First-principles data

We ran a collision-limit estimate on ωB97M(2)//PBE0-D3(BJ) on the gas-phase reaction Ti(OMe)4(NHMe2) → Ti(OMe)4 + HNMe2 (remark: not checked against measurements; at the collision or kT/h limit) and found that its log10 of the upper-bound first-order rate constant (s⁻¹) in the high-pressure limit at 300 °C is 13.1.